- triclinic Zn2HgSe3 in No. 1: PBEsol0 (remark: doubtful: it includes the strain energy of another functional's geometry) excess enthalpy over a mechanical mixture of P3221 HgSe and P3221 ZnSe 33.40 meV atom⁻¹